1. N_O near the a-Al₂O₃/a-InGa₃Zn₂O₈ interface, site in the amorphous Al₂O₃ film, 5.2 Å off interface 1, CN = 4 (Al): TASK (remark: one site in one model; a metastable level in HSE06; includes a wider rearrangement of the stack; not converged with the cell's size; the same calculation in HSE06 missed its lab check) (+5/+4) charge transition level above the a-InGa₃Zn₂O₈ VBM 1.07 eV, (+2/+1) charge transition level above the a-InGa₃Zn₂O₈ VBM 0.68 eV
2. Zn_Hf near the a-HfO₂/a-InGa₃Zn₂O₈ interface, site in the amorphous HfO₂ film, 1.7 Å off interface 1, CN = 6 (O): TASK (remark: one site in one model; a metastable level in HSE06; involves a charge at which the stack's own anions bond to each other; not converged with the cell's size; the same calculation in HSE06 missed its lab check) (0/-1) charge transition level above the a-InGa₃Zn₂O₈ VBM 1.51 eV